Simulation summary

PBE run on trigonal Ga2AlAs2Sb (P3m1), iron replacing gallium (next to 1 As and 3 Sb), on 1 of 8 sublattice sites (remark: doubtful) finished: substitution energy E_sub = 1.43 eV
PET-OMat-S (machine-learned potential) run on rhombohedral InAlAsSb (R3m), gallium replacing indium, on 1 of 7 sublattice sites finished: substitution energy E_sub = -0.04 eV